DFT results

Calculations on Cs2 F6 P1 Rb1 [#225] with PET-MAD-S 1.6 (machine-learned potential) (remark: without LO-TO splitting) yield a highest optical phonon frequency at Γ of 460 cm⁻¹. With SevenNet-0 (machine-learned potential), we obtain for Ga4GeP2Se [I-42m] (remark: without LO-TO splitting) a highest optical phonon frequency at Γ of 287 cm⁻¹.